At the HSE level, a missing oxygen atom with 2 added hydrogen atoms near the Si(001)/HfO2 interface (2.7 Å inside the amorphous HfO2 layer from interface 1, the top (001) Si face) (remark: one site in one model; a nearby site is lower; a lower state of another sort isn't counted; a lower structure may be missing; not checked against measurements) shows a binding energy (positive if bound) relative to 2 separate atoms of interstitial H 6.9 Å into the amorphous HfO2 (Fermi level at mid-gap of Si) of 0.05 eV and a binding energy (positive if bound) relative to 2 separate atoms of interstitial H 6.9 Å into the amorphous HfO2 (Fermi level at the CBM of Si) of 1.53 eV.